{"compound": "Cu3AsTe2Se2", "space_group": "C2", "system": "uniaxial strain ε = +3% along [001]", "method": "TASK", "electronic DOS in a window of about ±0.2 eV centered on the Fermi energy [states/eV per atom]": 0.261}